[Boltzmann transport at a constant relaxation time (r²SCAN's bands fitted to HSE06's, with spin-orbit coupling)] CsCuHfTe3 (P21/m), temperature: 600, bands: hse06, doping: 19: Seebeck coefficient at 600 K and a hole concentration of 10¹⁹ cm⁻³ in the constant relaxation time approximation = 323 μV K⁻¹, hole conductivity effective mass at 600 K and a carrier concentration of 10¹⁹ cm⁻³ = 0.47 m_0, hole Fermi-surface complexity factor (carrier density 10¹⁹ cm⁻³, T = 600 K) = 1.6, p-type power factor maximised over carrier concentration at 600 K for a 10 fs scattering time = 11.3 μW/(cm K²), (S²σ)_max for hole doping along the highest-PF axis (CRTA, τ = 10 fs, T = 600 K) = 19.9 μW/(cm K²), best-to-worst-axis S²σ ratio at 600 K, at the hole concentration that maximizes the best-axis S²σ = 220.3
[Boltzmann transport at a constant relaxation time (r²SCAN's bands fitted to HSE06's, with spin-orbit coupling)] tetragonal Cd1 Sb2 (I4_122), temperature: 600, bands: hse06, doping: 19: Seebeck coefficient at 600 K and a hole concentration of 10¹⁹ cm⁻³ in the constant relaxation time approximation = 432 μV K⁻¹, hole conductivity effective mass at 600 K and a carrier concentration of 10¹⁹ cm⁻³ = 0.46 m_0, hole Fermi-surface complexity factor (carrier density 10¹⁹ cm⁻³, T = 600 K) = 6.3, p-type power factor maximised over carrier concentration at 600 K for a 10 fs scattering time = 61.5 μW/(cm K²), (S²σ)_max for hole doping along the highest-PF axis (CRTA, τ = 10 fs, T = 600 K) = 68.3 μW/(cm K²), best-to-worst-axis S²σ ratio at 600 K, at the hole concentration that maximizes the best-axis S²σ = 1.4